compound, symmetry, system, method, theoretical direct band gap [eV]
SnI2, -, "sheet, lattice fixed to that of GeI2", MS2, 2.715
tetragonal LaAgTa2O7, I-4m2, -, HSE06, 2.644